First-principles data

When the first transition state in the aqueous oxidation of the Si-As bond of SiH2(OH)-AsH2 (a cluster model of arsenic-doped silicon) by H2O2 (3 further explicit waters, etchant at 1 mol/L, multistep oxidation; at this point: Si-O forms and H transfer) is calculated with ωB97M-V/SMD//B3LYP-D4, the bond order (Wiberg) of the Si–As linkage to the departing fragment is 0.78, the IAO partial charge of the central Si is 1.06 e, the IAO atomic charge on the departing As atom is -0.27 e and the Wiberg bond order (WBO) of the forming silicon–oxygen bond is 0.36.
We ran CCSD(T)//ωB97X-D3(BJ) on the gas-phase dissociation AsH2I → AsHI + H (remark: not checked against measurements) and found that its D_0 is 2.92 eV.
We ran r2SCAN ΔSCF on r2SCAN+rVV10 geometries on a C atom (in C5H9O2; bonded to 4 C) of reacted tBuCOOH (split into C5H9O2 (on Hf) and H (on O)) on amorphous HfO2 with 6.7 OH per nm² (coverage 0.84 per nm²) (remark: its lab check passed, but had no case like this; one small patch, and a learned potential made the glass; other products may be lower) and found that its EB(C 1s) (adsorbate-free surface E_vac = 0, calibrated to one experimental line) is 290.23 eV.
When a suspended (111)-oriented film, 0.44 nm in thickness, of Rh (space group Fm-3m, no. 225) ([10-1] transport, 2 ML slab, 300 K) is calculated with RPBE on rescaled r2SCAN geometries (remark: not checked against measurements; the relaxation wasn't fully converged), the ballistic Landauer conductance per width is 11.5 G₀/nm, the conductance per unit cross-section in the ballistic limit is 2.00 ×10¹⁵ S/m², the (G_bal/A)/(G_bal/A)_bulk is 0.886 and the conductivity relative to bulk at the same constant relaxation time is 0.665.
When *CH2C + *O → *CHC + *OH on Ir(111) is calculated with r2SCAN+rVV10//rev-vdW-DF2 (remark: not checked against measurements), the ΔE of reaction with adsorbates at infinite separation is 0.87 eV.
We ran r²SCAN on an O atom (bonded to 2 Ga and 1 Zn at 1.82 to 2.14 Å) in low-density non-crystalline InGaZnO4 (mass density 5.24 g/cm³) (pristine, quenched model 3) (remark: such values missed their lab check; a learned potential made the glass) and found that its ¹⁷O quadrupolar coupling constant C_Q is -5.70 MHz and its quadrupole asymmetry parameter η is 0.69.
We ran transition-state theory on PBE0-D3(BJ) on the gas-phase reaction Li(OiPr) → Li(OH) + propene (remark: not checked against measurements) and found that its log10(k∞/s⁻¹) at 200 °C is -12.9, its log10(k∞/s⁻¹) at 300 °C is -8.3 and its log10(k∞/s⁻¹) at 400 °C is -5.0.
When monoclinic (P21/c) ZrO2 with Ge on 6.25% of the cation sites (clamped to the polar phase's (001) plane at +1% biaxial strain, in its own lowest orientation, one quasi-random Zr30Ge2O64 cell) is calculated with r2SCAN+rVV10, the mass density ρ is 5.845 g/cm^3 and the effective polar vibrational mode frequency is 349 cm^-1.
When ordinary oxygen site in the vicinity of the interface of amorphous HfO2 on amorphous InGa3Zn2O8 (1.4 Å into the amorphous InGa3Zn2O8 from interface 1, total charge +1, reaction: O-H → H on another O, sought towards the channel's middle) is calculated with HISS (remark: one path at one site in one model; not checked against measurements), the forward reaction barrier is 0.19 eV.
When atomic fluorine adsorbed on the (0001) surface of Ru (space group P6_3/mmc, no. 194) (F coordinated to 1 edge Ru at the A step (close-packed, square microfacet) of the unreconstructed stepped (01-19) surface, 10.5 Å mean terrace width, A/B steps alternating, 1 F every 8.1 Å along the step) is calculated with GGA-PBEsol, the vertical distance above the unrelaxed step edge is 1.55 Å, the signed horizontal distance from the ideal, unrelaxed step edge (downhill positive) is 0.91 Å and the nearest F–Ru separation is 1.89 Å.
When As_Te point defect in suspended monolayer 2H-MoTe2 is calculated with r2SCAN+rVV10 (remark: not checked against measurements), the neutral formation energy referenced to solid As and solid Te is 0.92 eV.
We ran GGA-PBEsol on the O vacancy in W(110)/m-HfO2(010)/W(110) with Δn_O = +5.6 nm⁻² (interface 2, 1.9 Å from the electrode's outermost plane, site bonded to 2 Hf and 1 W, 9.4×10¹³ /cm²) (remark: one site in one model; not checked against measurements) and found that its ΔEf at the gate-electrode Fermi level, O2 molecules as reference is 4.53 eV, its gettering energy of this site's O into interior interstitial sites of the electrode (negative = favorable) is 4.44 eV and its energy cost of taking O from this site to the nearer interface (negative = energy gain) is 0.76 eV.